CuAsO2 [P-1]
functional: rVV10
remark: doubtful
hole mass (harmonic mean over directions): 1.011 m_e